Computed values

Crystal, System, Functional, Remark, Result
bare (110) face of tungsten, "reaction HfCp2Cl2 → C10H9Cl2Hf* + H* (by C-H scission; HfCp2Cl2 = dichlorobis(cyclopentadienyl)hafnium) at a full inhibitor layer of butanethiol (bound by BuSH → C4H9S* + ½ H2; 6.1 per nm²), less one molecule per cell,, 1.48 nm² supercell", optB88-vdW//r2SCAN+rVV10, "not checked against measurements; the inhibitors move aside, over an unknown barrier; the reference layer relaxed to a lower form", "transition-state energy relative to the separated reactants 2.08 eV; reaction barrier from the adsorbed state 2.91 eV; change in transition-state energy due to the inhibitor (inhibited − uninhibited, most favorable site on each) 3.62 eV; adsorbed-product state energy with respect to the isolated reactants 1.46 eV"
adsorbate-free amorphous Al₂O₃, "reaction [C6H6N]* + HfCl4 → Cl* + [C6H6N]HfCl3 at a full inhibitor layer of aniline (bound by aniline → C6H6N* + H*; 2.7 per nm²), less one molecule per cell,, 1.11 nm² supercell", rev-vdW-DF2//r2SCAN+rVV10, "not checked against measurements; from a constrained structure, not a true saddle; one patch of a glass that a learned potential made; the products lie above the transition state", transition-state energy relative to the separated reactants 0.06 eV
"hydroxylated m-HfO₂(1̄11) (2.3 terminal OH/nm², 2.3 bridging OH/nm²)", "reaction [C6H5N]H* + Hf(NMe2)4 → [C6H5N]Hf(NMe2)3* + HNMe2 (Hf(NMe2)4 = tetrakis(dimethylamido)hafnium) at a full inhibitor layer of aniline (bound by aniline + OH* → C6H6N* + H2O; 4.6 per nm²), less one molecule per cell,, 1.31 nm² supercell", optB88-vdW//r2SCAN+rVV10, "not checked against measurements; from a constrained structure, not a true saddle", transition-state energy relative to the separated reactants 3.24 eV; reaction barrier from the adsorbed state 4.19 eV
"Si0.5Ge0.5(100), with OH on each dimer's Si and H on its Ge, on alternate sides of the row", "reaction O-[C3H9Si]* + MoO2Cl2 → O-MoOCl2(O[C3H9Si])* at a full inhibitor layer of (dimethylamino)trimethylsilane (bound by SiMe3(NMe2) + H* → SiC3H9* + C2H7N; 3.3 per nm²), less one molecule per cell,, 1.22 nm² cell", r2SCAN+rVV10, not checked against measurements; one random arrangement of the alloy, transition-state energy relative to the separated reactants 0.90 eV; reaction barrier from the adsorbed state 1.74 eV; adsorbed-product state energy with respect to the isolated reactants -0.35 eV
bare (0001) face of ruthenium, "reaction CoCp2 → C10H9Co* + H* (by C-H scission; CoCp2 = bis(cyclopentadienyl)cobalt) at a full inhibitor layer of bis(dimethylamino)dimethylsilane (bound by SiMe2(NMe2)2 → SiC6H17N2* + ½ H2; 1.9 per nm²), 1.57 nm² supercell", optB88-vdW//r2SCAN+rVV10, "not checked against measurements; the inhibitors move aside, over an unknown barrier", "transition-state energy relative to the separated reactants 0.42 eV; reaction barrier from the adsorbed state 1.27 eV; change in transition-state energy due to the inhibitor (inhibited − uninhibited, most favorable site on each) 1.71 eV; adsorbed-product state energy with respect to the isolated reactants -0.49 eV"
pristine TiN(100), "reaction [C8H17O3P]H* + Ru(EtCp)2 → [C8H17O3P]Ru(EtCp)* + EtCpH (Ru(EtCp)2 = bis(ethylcyclopentadienyl)ruthenium) at a full inhibitor layer of octylphosphonic acid (bound by OctPO3H2 → PC8H18O3* + ½ H2; 5.0 per nm²), 1.78 nm² supercell", optB88-vdW//r2SCAN+rVV10, "not checked against measurements; from a constrained structure, not a true saddle", transition-state energy relative to the separated reactants 7.61 eV
bare (111) face of iridium, "reaction Ru(tmm)(CO)3 → C7H5O3Ru* + H* (by C-H scission; Ru(tmm)(CO)3 = tricarbonyl(trimethylenemethane)ruthenium) at a full inhibitor layer of (dimethylamino)trimethylsilane (bound by SiMe3(NMe2) → SiC5H14N* + ½ H2; 1.9 per nm²), less one molecule per cell,, 1.59 nm² supercell", r2SCAN+rVV10, not checked against measurements; other bonds change too, "transition-state energy relative to the separated reactants -3.84 eV; change in transition-state energy due to the inhibitor (inhibited − uninhibited, most favorable site on each) -0.86 eV; adsorbed-product state energy with respect to the isolated reactants -4.26 eV"
bare (110) face of molybdenum, "reaction Ru(acac)2(CO)2 → Ru(acac)(CO)2* + acac* (Ru(acac)2(CO)2 = bis(acetylacetonato)dicarbonylruthenium), 1.54 nm² supercell", rev-vdW-DF2//r2SCAN+rVV10, r2SCAN+rVV10 missed its lab check on barriers; a higher saddle may lie on the way; a lower path may exist; a structure isn't fully relaxed; an unconfirmed saddle; the saddle may be that of another motion, "transition-state energy relative to the separated reactants -4.84 eV; largest on-path barrier, referenced to a local minimum along the path 0.49 eV"
(2×1)-reconstructed Si(100) with each dimer capped by one NH₂ and one H (NH₂ groups all on the same side of the row), "reaction N-H* + MoCl5 → N-MoCl4* + HCl at a full inhibitor layer of butanethiol (bound by BuSH + NH2* → C4H9S* + NH3; 3.4 per nm²), less one molecule per cell,, 1.18 nm² supercell", rev-vdW-DF2//r2SCAN+rVV10, "not checked against measurements; from a constrained structure, not a true saddle; the products lie above the transition state", "transition-state energy relative to the separated reactants -0.28 eV; change in transition-state energy due to the inhibitor (inhibited − uninhibited, most favorable site on each) 0.86 eV"
hydroxylated rutile SnO₂(110) (4.7 terminal and 4.7 bridging OH per nm²), "reaction O-H* + Ru(EtCp)2 → O-Ru(EtCp)* + EtCpH (Ru(EtCp)2 = bis(ethylcyclopentadienyl)ruthenium) at a full inhibitor layer of (dimethylamino)trimethylsilane (bound by SiMe3(NMe2) + H* → SiC3H9* + C2H7N; 2.3 per nm²), 1.29 nm² supercell", optB88-vdW//r2SCAN+rVV10, "not checked against measurements; from a constrained structure, not a true saddle; its electronic state is in doubt; sensitive to the slab's thickness", "transition-state energy relative to the separated reactants 4.95 eV; reaction barrier from the adsorbed state 5.64 eV; change in transition-state energy due to the inhibitor (inhibited − uninhibited, most favorable site on each) 4.11 eV"
pristine W-terminated WC(0001) surface, "reaction RuCp2 → C10H9Ru* + H* (by C-H scission; RuCp2 = bis(cyclopentadienyl)ruthenium), 0.88 nm² supercell", r2SCAN+rVV10, this method missed its lab check on barriers; the saddle may be that of another motion, transition-state energy relative to the separated reactants -1.88 eV
"amorphous Si₃N₄, surface groups: 4.3 NH₂/nm² + 4.3 NH/nm²", "reaction [C7H5O2]* + MoO2Cl2 → Cl* + [C7H5O2]MoO2Cl at a full inhibitor layer of benzoic acid (bound by PhCOOH + NH2* → C7H5O2* + NH3; 4.3 per nm²), less one molecule per cell,, 1.16 nm² supercell", r2SCAN+rVV10, not checked against measurements; an unconfirmed saddle; its edge-sharing tetrahedra may be unusually reactive; one patch of a glass that a learned potential made; the slab has a lower form, transition-state energy relative to the separated reactants 1.34 eV; reaction barrier from the adsorbed state 1.97 eV
amorphous SiO₂ film surface with an areal OH density of 4.1/nm², "reaction O-[C10H23Si]* + Ru(EtCp)2 → O-Ru(EtCp)* + [C10H23Si]EtCp (Ru(EtCp)2 = bis(ethylcyclopentadienyl)ruthenium) at a full inhibitor layer of (dimethylamino)dimethyl(octyl)silane (bound by SiMe2(nOct)(NMe2) + H* → SiC10H23* + C2H7N; 2.8 per nm²), less one molecule per cell,, 1.45 nm² supercell", ωB97M-V//r2SCAN+rVV10, "not checked against measurements; from a constrained structure, not a true saddle; one patch of a glass that a learned potential made; the reference layer relaxed to a lower form; the slab has a lower form", transition-state energy relative to the separated reactants 4.66 eV; reaction barrier from the adsorbed state 5.64 eV
bare (111) face of copper, "reaction HfCp2Me2 → HfC11H13* + CH3* (HfCp2Me2 = bis(cyclopentadienyl)dimethylhafnium) at a full inhibitor layer of aniline (bound by aniline → C6H6N* + ½ H2; 5.4 per nm²), less one molecule per cell,, 1.48 nm² supercell", optB88-vdW//r2SCAN+rVV10, "not checked against measurements; a surface atom is drawn up, over an unknown barrier; from a constrained structure, not a true saddle", "transition-state energy relative to the separated reactants 3.64 eV; reaction barrier from the adsorbed state 4.39 eV; change in transition-state energy due to the inhibitor (inhibited − uninhibited, most favorable site on each) 3.68 eV"
"hydroxylated monoclinic ZrO2(-111), with 4.5 bridging OH per nm²", "reaction O-H* + Mo(cht)(CO)3 → O-Mo(CO)3(cht·H)* (Mo(cht)(CO)3 = tricarbonyl(cycloheptatriene)molybdenum), 1.33 nm² cell", r2SCAN+rVV10, this method missed its lab check on barriers, "transition-state energy relative to the separated reactants -0.44 eV; largest on-path barrier, referenced to a local minimum along the path 0.75 eV"
clean CoSi₂(111) terminated by a Si-Co-Si trilayer, "reaction MoCl5 → MoCl4* + Cl* at a full inhibitor layer of butanethiol (bound by BuSH → C4H9S* + H*; 3.6 per nm²), 1.10 nm² supercell", rev-vdW-DF2//r2SCAN+rVV10, "not checked against measurements; from a constrained structure, not a true saddle", "transition-state energy relative to the separated reactants -1.15 eV; change in transition-state energy due to the inhibitor (inhibited − uninhibited, most favorable site on each) 1.22 eV"
"wurtzite-structure (B4) CoO(0001) with 5.7 bridging OH per nm², standing in for the native oxide of cobalt", "reaction Ru(tmm)(CO)3 → C7H5O3Ru* + H* (by C-H scission, and then H2O leaves to the gas; Ru(tmm)(CO)3 = tricarbonyl(trimethylenemethane)ruthenium) at a full inhibitor layer of aniline (bound by aniline + OH* → C6H6N* + H2O; 3.6 per nm²), 1.40 nm² supercell", r2SCAN+rVV10, "not checked against measurements; from a constrained structure, not a true saddle", "transition-state energy relative to the separated reactants 1.21 eV; reaction barrier from the adsorbed state 1.90 eV; change in transition-state energy due to the inhibitor (inhibited − uninhibited, most favorable site on each) 0.98 eV"
bare (111) face of rhodium, "reaction HfCl4 → HfCl3* + Cl* at a full inhibitor layer of butanethiol (bound by BuSH → C4H9S* + ½ H2; 7.0 per nm²), less one molecule per cell,, 0.99 nm² supercell", rev-vdW-DF2//r2SCAN+rVV10, "not checked against measurements; its electronic state is in doubt; r2SCAN+rVV10's magnetism here may be an artefact; the inhibitors move aside, over an unknown barrier; the reference layer relaxed to a lower form; the top may be a constrained point on the way into the layer", "transition-state energy relative to the separated reactants 2.99 eV; change in transition-state energy due to the inhibitor (inhibited − uninhibited, most favorable site on each) 4.92 eV"
bare cubic-phase TaN(100) with a distortion, "reaction MoCl5 → MoCl4* + Cl* at a full inhibitor layer of (dimethylamino)trimethylsilane (bound by SiMe3(NMe2) → SiC5H14N* + ½ H2; 1.9 per nm²), less one molecule per cell,, 1.54 nm² supercell", rev-vdW-DF2//r2SCAN+rVV10, not checked against measurements; its electronic state is in doubt; the ideal slab's distortion is peculiar to this cell, "transition-state energy relative to the separated reactants -6.23 eV; reaction barrier from the adsorbed state 0.75 eV; change in transition-state energy due to the inhibitor (inhibited − uninhibited, most favorable site on each) 0.36 eV; adsorbed-product state energy with respect to the isolated reactants -7.06 eV"
"amorphous MoO3 with 4.1 OH per nm² (a model of molybdenum's native oxide), carrying the product of O-H* + MoCl5 → O-MoCl4* + HCl (with that O pulled off the surface)", "reaction MoOCl4* + H2 → MoHCl4(OH)*, 1.46 nm² cell", optB88-vdW//r2SCAN+rVV10, "not checked against measurements; from a constrained structure, not a true saddle; one patch of a glass that a learned potential made; the precursor's own reaction is doubtful", transition-state energy relative to the separated reactants 2.16 eV
amorphous TiO₂ film surface with an areal OH density of 4.1/nm², "reaction O-H* + TiCl4 → O-TiCl3* + HCl at a full inhibitor layer of acetylacetone (enol) (bound by Hacac + OH* → C5H7O2* + H2O; 2.0 per nm²), 1.46 nm² supercell", r2SCAN+rVV10, "not checked against measurements; from a constrained structure, not a true saddle; one patch of a glass that a learned potential made; the products lie above the transition state", "transition-state energy relative to the separated reactants -0.74 eV; change in transition-state energy due to the inhibitor (inhibited − uninhibited, most favorable site on each) 0.34 eV"
"hydroxylated hexagonal La2O3(0001), with 10.0 OH per nm²", "reaction MoO2Cl2 → MoO2Cl* + Cl* at a full inhibitor layer of butanethiol (bound by BuSH + OH* → C4H9S* + H2O; 5.8 per nm²), 1.20 nm² cell", rev-vdW-DF2//r2SCAN+rVV10, "not checked against measurements; from a constrained structure, not a true saddle; the slab has a lower form; the surface has many forms, and lower ones may exist", "transition-state energy relative to the separated reactants 1.47 eV; reaction barrier from the adsorbed state 1.72 eV; change in transition-state energy due to the inhibitor (inhibited − uninhibited, most favorable site on each) 4.14 eV"